Simulation summary

ThVB$_{4}$ [Cmmm, #65] by r2SCAN → net magnetic moment 0.00 μB per atom